Simulation summary

Task: estimate the DFT-HSE06 result for Rb$_{2}$BaCd$_{2}$Se$_{3}$S (Cm).
Answer: nearest-neighbor distance averaged over Se atoms 2.638 Å and nearest-neighbor distance averaged over S atoms 2.642 Å